Within DFT (r2SCAN), a freestanding sheet of Sb$_2$AsPO$_8$ is found to have an average electron effective mass of 1.01 m₀.
CuMn2BiSe4 [Cm] (-2% uniaxial strain along [010]) was studied in DFT-PBEsol (remark: doubtful: the gap is so narrow that the bands may be inverted), where its average electron effective mass equals 0.76 m₀.
MgCd3Zn2S6 [P3m1] was studied in PBE+D3(BJ), where its average electron effective mass equals 0.17 m₀.
Within DFT (r2SCAN), wolframite WNiO$_4$ (+1.5% [001] uniaxial strain) is found to have an average electron effective mass of 0.93 m₀.
Sc$_2$YN$_3$ [#123] was studied in SCAN (remark: doubtful), where its average electron effective mass equals 0.22 m₀.
Within PW91, Sr2TiSnO6 [Pmm2] (at 2.5 GPa) is found to have an average electron effective mass of 0.97 m₀.
Within SCAN, a sheet of In2AlGaSe2Te2 is found to have an average electron effective mass of 0.20 m₀.
Within DFT-PBE, Ta$_2$YLaO$_8$ [#3] (+0.5% [010] uniaxial strain) is found to have an average electron effective mass of 1.82 m₀.
Hf$_2$S$_3$O [#4] (+2.4% equibiaxial strain in (001), other strain components zero) was studied in DFT-PBE, where its average electron effective mass equals 0.97 m₀.
Within DFT (r2SCAN), AlGaInP$_3$ [#8] (under 2 GPa pressure) (remark: doubtful) is found to have an average electron effective mass of 0.35 m₀.
Within rev-vdW-DF2, SnCa$_3$I$_8$ [#156] ((0001) plane strained biaxially by -0.5%) is found to have an average electron effective mass of 0.41 m₀.
A freestanding sheet of Sn$_3$S$_4$Se$_2$ (biaxial in-plane strain ε = +0.5%) was studied in DFT-PBE (remark: doubtful), where its average electron effective mass equals 0.35 m₀.
Within DFT (LDA), Al$_3$GaZn$_2$O$_8$ [#8] (+2.4% equibiaxial strain in (100), other strain components zero) is found to have an average electron effective mass of 0.29 m₀.
Within SCAN, K3TaO8 [I-42m] is found to have an average electron effective mass of 1.53 m₀.
InLiS$_2$ [#122] (lattice parameters set to LiInSe$_2$ values) was studied in DFT-PBEsol, where its average electron effective mass equals 0.29 m₀.
Within rev-vdW-DF2, Pb$_4$S$_2$SeTe [#6] (remark: doubtful) is found to have an average electron effective mass of 0.45 m₀.
Within DFT (r2SCAN), a freestanding sheet of Mo$_2$S$_3$Se (uniaxial Δa/a$_0$ = -0.75%, with a the shortest lattice vector) is found to have an average electron effective mass of 0.47 m₀.
Within DFT-PBE, SiCO$_4$ [#20] is found to have an average electron effective mass of 0.57 m₀.
HfSc$_2$MgO$_6$ [#164] (lattice parameters set to MgAl$_2$HfO$_6$ values) was studied in DFT-PBEsol, where its average electron effective mass equals 0.87 m₀.
Within DFT-PBEsol, Li$_2$AgNaH$_8$N$_4$ [#5] is found to have an average electron effective mass of 0.56 m₀.
Within DFT-PBE, Au$_2$CsCl$_3$ [#63] is found to have an average electron effective mass of 0.70 m₀.
Within DFT-PBEsol, quartz-type BeF$_2$ [#152] is found to have an average electron effective mass of 0.66 m₀.
Within DFT-PBE, KCsTeCl$_6$ [#216] is found to have an average electron effective mass of 0.67 m₀.
Within DFT-PBE, Cd6ZnS7 [I-4m2] (-3% biaxial strain in the (110) plane, other dimensions held) is found to have an average electron effective mass of 0.16 m₀.